First-principles data

Formula, System, Method, Remark, Result
the aqueous cleavage of the Si-N bond of Si(NH2)2F-N(SiH3)2 (a cluster model of silicon nitride) by acid hydrolysis with H3O⁺, "3 further explicit waters, etchant at 1 mol/L, associative path", PBE0-D3(BJ)/SMD//B3LYP-D4, "this method missed its lab check; in ωB97M-V/SMD it lies below a neighboring minimum, so is no barrier from that side", "TS3 Gibbs energy vs. free reactants (2 H transfers, 25 °C) -9.8 kJ/mol"
the aqueous cleavage of the Si-H bond of Si(GeH3)2(OH)-H (a cluster model of SiGe) by OH⁻, "3 further explicit waters, etchant at 1 mol/L, associative path", ωB97M-V/SMD//B3LYP-D4, "this method missed its lab check; in ωB97M-V/SMD it lies below a neighboring minimum, so is no barrier from that side", free energy of the H-transfer transition state TS3 relative to the isolated reactants at 25 °C 22.7 kJ/mol
aqueous HF + H₃PO₄ etch step that breaks the Si-O bond of the SiO₂ model cluster SiF₃-OSi(OH)₃, "3 additional explicit water molecules, 1 M preassociated etchant, associative pathway", LC-ωPBE-D3(BJ)/SMD//B3LYP-D4, "this method missed its lab check; in ωB97M-V/SMD it lies below a neighboring minimum, so is no barrier from that side", "free energy of the H-transfer transition state TS3 relative to the isolated reactants at 25 °C 8.1 kJ/mol; G_rel of the 4th TS (H transfer, 25 °C, zero at separated reactants) 24.3 kJ/mol"
aqueous cleavage of the Si-O bond of Si(OSi(OH)3)(OH)2-OSi(OH)3 (a cluster model of SiO2) by water, "associative pathway in pure water, 3 extra explicit H2O", ωB97M-V/SMD//B3LYP-D4, "this method missed its lab check; in ωB97M-V/SMD it lies below a neighboring minimum, so is no barrier from that side; a structure keeps a stray imaginary mode", free energy of the third transition state (Si-O bond breaking) with respect to the isolated reactants at 25 °C 65.4 kJ/mol
aqueous-phase acidic hydrolysis of the silicon–nitrogen bond by H₃O⁺ in silicon nitride modeled as the Si(NH₂)₂F-NHSiH₃ cluster, "3 additional explicit water molecules, 1 M etchant, associative mechanism", LC-ωPBE-D3(BJ)/SMD//B3LYP-D4, "this method missed its lab check; in ωB97M-V/SMD it lies below a neighboring minimum, so is no barrier from that side", "TS3 Gibbs energy vs. free reactants (2 H transfers, 25 °C) -21.7 kJ/mol"
the aqueous cleavage of the Si-Si bond of SiH2(OH)-SiH2OH (a cluster model of silicon) by F⁻, "3 further explicit waters, etchant at 1 mol/L, associative path", ωB97M-V/C-PCM//B3LYP-D4, "this method missed its lab check; in ωB97M-V/SMD it lies below a neighboring minimum, so is no barrier from that side", free energy of the H-transfer transition state TS3 relative to the isolated reactants at 25 °C 42.2 kJ/mol
the aqueous cleavage of the Si-Si bond of Si(OH)2F-SiH3 (a cluster model of silicon) by F⁻, "3 further explicit waters, etchant at 1 mol/L, associative path", ωB97M-V/C-PCM//B3LYP-D4, "this method missed its lab check; in ωB97M-V/SMD it lies below a neighboring minimum, so is no barrier from that side", free energy of the H-transfer transition state TS3 relative to the isolated reactants at 25 °C 20.0 kJ/mol
aqueous-phase scission of the silicon–oxygen bond in Si(OSiH₃)F₂-OSiH₃ (a molecular model for SiO₂) by the H₂F₃⁻ ion, "3 additional explicit water molecules, 1 M etchant, associative mechanism", LC-ωPBE-D3(BJ)/SMD//B3LYP-D4, "this method missed its lab check; in ωB97M-V/SMD it lies below a neighboring minimum, so is no barrier from that side", free energy of the H-transfer transition state TS3 relative to the isolated reactants at 25 °C 6.9 kJ/mol